Calculated properties

When CH2 adsorbed on Si(100)-(2×1), with one H on each dimer atom (coverage 0.85 per nm², reacted: CH3 (with H from the surface, on Si)) is calculated with HSE06-D3//r2SCAN+rVV10 (remark: not checked against measurements; other products may be lower), the ΔE_ads, reactive, from the gas phase (exothermic < 0) is -4.98 eV.

We ran RPBE-D3//r2SCAN+rVV10 on HNEtMe adsorbed on amorphous SiO2 with 4.1 OH per nm² (coverage 0.69 per nm², reacted: C3H10N (with H from the surface, unbound)) (remark: the same calculation in r2SCAN+rVV10 missed its lab check; one small patch, and a learned potential made the glass; the surface is metastable, as it has a lower form; other products may be lower) and found that its ΔE_ads, reactive, from the gas phase (exothermic < 0) is -1.16 eV.